{"compound": "bare Cu(111) versus methylated amorphous SiO2 (a model of SiOCH), with 2.8 Si-CH3 and 1.4 OH per nm²", "system": "initial uptake of RuO4 after the inhibitor pyrrole (100 Pa; a layer with a one-molecule gap in each cell wherever it stays), precursor at 10 Pa", "method": "transition-state theory on rev-vdW-DF2//r²SCAN+rVV10 (no better than guessing on published processes)", "remark": "this method missed its lab check on sticking probabilities; first steps on ideal surfaces, not a film's selectivity; one patch of a glass that a learned potential made; the slab may have a lower form; this approach missed its lab check on selectivity; uptake on Cu(111) is rough; uptake on SiOCH may be too low", "log10 of the uptake rate ratio of Cu(111) to SiOCH at 150 °C": 13.8, "log10 of the uptake rate ratio of Cu(111) to SiOCH at 250 °C": 11.9, "log10 of the uptake rate ratio of Cu(111) to SiOCH at 350 °C": 10.6}